Computed values

When Mo substituting for Nb in Zr3NbN4 in R-3m (1 in 4) is calculated with SG4, the substitutional energy is 1.72 eV.